formula & system & functional & remark & result \\
\hline
the aqueous cleavage of the Si-Cl bond of SiCl3-Cl by water & 3 further explicit waters, in pure water, associative path & PBE0-D3(BJ)/SMD//B3LYP-D4 & this method missed its lab check & ΔG(separated reactants → product complex) at 25 °C -36.8 kJ/mol \\
gas-phase reaction Se(SiMe3)2 + HF → Se(SiMe3)F + SiHMe3 & - & r²SCAN-D4//PBE0-D3(BJ) & not checked against measurements & molar enthalpy of reaction, Δ_rH_m, at 298 K 188.6 kJ/mol \\